Computed values

MgIrZnSi (P-6m2) by r2SCAN meta-GGA => formation energy per atom -0.6 eV atom⁻¹
ScCu3Zn6 (No. 14) by r2SCAN meta-GGA => formation energy per atom -0.2 eV atom⁻¹
V12Ge3Sb (No. 47) by r2SCAN meta-GGA => formation energy per atom -0.3 eV atom⁻¹
C13H8AuN3S2 (No. 5) by r2SCAN+rVV10 => formation energy per atom 0.1 eV atom⁻¹
C6H5O2N (P-1) by r2SCAN+rVV10 => formation energy per atom -0.3 eV atom⁻¹
PdAg6 (R-3m) by r2SCAN meta-GGA => formation energy per atom 0.0 eV atom⁻¹
Cs2RbLaCl6 (C2/m) by r2SCAN+rVV10 => formation energy per atom -2.5 eV atom⁻¹
Cs2CdSnI6 (No. 225) by r2SCAN+rVV10 => formation energy per atom -1.1 eV atom⁻¹